bond-order (force field) run on tetragonal cadmium selenide (CdSe) (P42/mnm, No. 136), applied [110]–[001] shear of +2.4% (remark: without LO-TO splitting) finished: highest optical phonon frequency at Γ = 242 1/cm
LDA run on tetragonal YPtAuAg intermetallic (I-4m2, No. 119), +1% axial strain in the [001] direction finished: volume per atom = 18 Å³/atom
LDA run on orthorhombic SrCaMgAsBi (Cmc21, No. 36), in the SrCaMgAsSb lattice finished: calculated Eg = 0.7 eV
r2SCAN run on rhombohedral BiNaSTe (R3m, No. 160) finished: volume per atom = 28 Å³/atom
SOGGA run on trigonal zirconium tantalum tin telluride (ZrTaSnTe6) (P3m1, No. 156) (remark: doubtful: it includes the strain energy of another functional's geometry) finished: formation energy from the elements = -0.4 eV per atom
HSE06 run on Sr4Te3 (R-3m), at 1.5 GPa finished: calculated Eg = 0.0 eV
HSEsol run on tetragonal lithium strontium silver oxide (LiSr2AgO4) (P4/mmm, No. 123) finished: calculated Eg = 2.4 eV
MACE-MPA-0 (machine-learned potential) run on tetragonal Cu2ScLuO2Te2 (P4mm, No. 99), in the LuScCu2O2Se2 lattice (remark: without LO-TO splitting) finished: highest optical phonon frequency at Γ = 491 1/cm
r2SCAN run on rhombohedral calcium manganese fluoride (CaMnF6) (R-3, No. 148), +1.5% equibiaxial strain in (0001) (remark: doubtful: two programs disagree under PBEsol) finished: volume per atom = 14 Å³/atom
PET-OMAD-S (machine-learned potential) run on LiNbO3-type TiMgO3 (R3c, No. 161) finished: lowest q = 0 optical phonon frequency ν_opt (minus sign if imaginary) = 227.5 1/cm, directionally averaged lattice thermal conductivity κL at 300 K = 10.94 W m⁻¹ K⁻¹, lattice thermal conductivity perpendicular to the c axis at 300 K = 11.03 W m⁻¹ K⁻¹, lattice contribution to the c-axis thermal conductivity at 300 K = 10.77 W m⁻¹ K⁻¹, average lattice thermal conductivity of the isotopically pure crystal at 300 K = 11.05 W m⁻¹ K⁻¹; vs measured: TiMgO3 (R-3): thermal conductivity = 6.7 W/(m K) (ceramic, 298 K, 1.7% porosity)
PBEsol run on hexagonal yttrium silver arsenide (YAgAs) (P-6m2, No. 187) finished: C13 = 43.68 GPa, C33 = 126.0 GPa, C44 = 47.00 GPa, direction-averaged ωp = 4.000 eV, Drude ħω_p (ab-plane component) = 4.044 eV, free-carrier plasma energy in the c direction = 3.911 eV
r2SCAN+D3(BJ) run on orthorhombic ordered Hf0.5Zr0.5O2 (Pmn21, No. 31) (remark: doubtful: it includes the strain energy of another functional's geometry) finished: mixing energy relative to HfO2 and ZrO2 in the Pnma structure = 0.509 meV per atom